Computed values

When an ordered monolayer of the phosphonic acid C12H11O3P (R-PO(OH)2 → RPO3H* + ½ H2, R = biphenyl-4-yl) on bare Cu(111) (4.55 molecules per nm², 2 per cell) is calculated with optB88-vdW on rev-vdW-DF2 geometries (remark: not checked against measurements), the ΔE_rxn per molecule (vs uncoated surface + gas, negative if favourable) is -2.26 eV.
We ran BEEF-vdW on rev-vdW-DF2 geometries on an ordered monolayer of the thiol C11H24OS (R-SH → RS* + ½ H2, R = 11-hydroxyundecyl) on bare Mo(110) (4.09 molecules per nm², 2 per cell) (remark: not checked against measurements) and found that its ΔE_rxn per molecule (vs uncoated surface + gas, negative if favourable) is -2.93 eV and its work function of the surface without the monolayer is 4.80 eV.
When an ordered monolayer of the aminosilane C22H49NSi (O-H* + R-SiMe2(NMe2) → O-SiMe2R* + HNMe2, R = octadecyl) on hydroxyl-covered (0001) plane of α-phase Al2O3 with 15.3 × 10¹⁴ bridging OH groups per cm² (coverage 2.04 molecules nm⁻², 2 per surface cell) is calculated with optB88-vdW on rev-vdW-DF2 geometries (remark: not checked against measurements), the ΔE_rxn per molecule (vs uncoated surface + gas, negative if favourable) is -2.22 eV.
When an ordered monolayer of the amine C10H6F17N (R-NH2 → RNH2*, R = 1H,1H,2H,2H-perfluorodecyl) on (110) face of bare tungsten (coverage 3.54 molecules nm⁻², 1 per surface cell) is calculated with optB88-vdW on rev-vdW-DF2 geometries (remark: not checked against measurements), the ΔE_rxn per molecule (vs uncoated surface + gas, negative if favourable) is -2.33 eV.
We ran optB88-vdW on rev-vdW-DF2 geometries on an ordered monolayer of the sulfonic acid C18H38O3S (R-SO3H → RSO3* + ½ H2, R = octadecyl) on (0001) face of bare cobalt (coverage 3.17 molecules nm⁻², 1 per surface cell) (remark: not checked against measurements) and found that its ΔE_rxn per molecule (vs uncoated surface + gas, negative if favourable) is -3.42 eV.
When an ordered monolayer of the thiol C12H23F3S (R-SH → RS* + H*, R = 12,12,12-trifluorododecyl, H* on a surface anion) on bare monoclinic HfO2(001) (2.53 molecules per nm², 2 per cell) is calculated with r2SCAN+rVV10 on rev-vdW-DF2 geometries (remark: not checked against measurements; includes a rearrangement of the surface), the ΔE_rxn per molecule (vs uncoated surface + gas, negative if favourable) is -2.78 eV.
When an ordered monolayer of the thiol C12H10S (R-SH → RS* + ½ H2, R = biphenyl-4-yl) on (111) face of bare silver (coverage 4.63 molecules nm⁻², 2 per surface cell) is calculated with rev-vdW-DF2 (remark: not checked against measurements; without the metal adatoms that real thiolates bind), the ΔE_rxn per molecule (vs uncoated surface + gas, negative if favourable) is -1.33 eV and the area-normalized reaction energy with respect to the uncoated substrate and the vapor (negative values favorable) is -6.2 eV/nm².
We ran r2SCAN+rVV10 on rev-vdW-DF2 geometries on an ordered monolayer of the thiol C6H6S (R-SH → RS* + H*, R = phenyl, H* on a surface anion) on clean TiO2 anatase (101) (coverage 2.58 molecules nm⁻², 1 per surface cell) (remark: not checked against measurements; protons moved, so the layer isn't quite the equation's product) and found that its ΔE_rxn per molecule (vs uncoated surface + gas, negative if favourable) is -1.36 eV.
We ran rev-vdW-DF2 on an ordered monolayer of the silanetriol C8H20O3Si (O-H* + R-Si(OH)3 → O-Si(OH)2R* + H2O, R = octyl) on hydroxylated α-quartz SiO2(0001) (9.7 geminal silanols/nm²) (coverage 3.25 molecules nm⁻², 2 per surface cell) (remark: not checked against measurements; the silanes aren't cross-linked) and found that its ΔE_rxn per molecule (vs uncoated surface + gas, negative if favourable) is -0.99 eV and its area-normalized reaction energy with respect to the uncoated substrate and the vapor (negative values favorable) is -3.2 eV/nm².
When an ordered monolayer of the phosphonic acid C2H7O3P (R-PO(OH)2 → RPO3H* + ½ H2, R = ethyl) on (0001) face of bare ruthenium (coverage 3.97 molecules nm⁻², 1 per surface cell) is calculated with BEEF-vdW on rev-vdW-DF2 geometries (remark: not checked against measurements), the ΔE_rxn per molecule (vs uncoated surface + gas, negative if favourable) is -1.57 eV and the work function of the surface without the monolayer is 5.23 eV.
When an ordered monolayer of the thiol C11H24OS (R-SH → RS* + H*, R = 11-hydroxyundecyl, H* on a surface anion) on bare monoclinic WO3(001) (1.84 molecules per nm², 1 per cell) is calculated with rev-vdW-DF2 (remark: not checked against measurements; protons moved, so the layer isn't quite the equation's product), the ΔE_rxn per molecule (vs uncoated surface + gas, negative if favourable) is -1.72 eV and the area-normalized reaction energy with respect to the uncoated substrate and the vapor (negative values favorable) is -3.2 eV/nm².
We ran rev-vdW-DF2 on an ordered monolayer of the phosphonic acid C6H7O3P (R-PO(OH)2 → RPO3H* + ½ H2, R = phenyl) on (110) face of bare tantalum (coverage 4.35 molecules nm⁻², 2 per surface cell) (remark: not checked against measurements) and found that its ΔE_rxn per molecule (vs uncoated surface + gas, negative if favourable) is -3.30 eV, its area-normalized reaction energy with respect to the uncoated substrate and the vapor (negative values favorable) is -14.3 eV/nm² and its work function of the surface without the monolayer is 4.98 eV.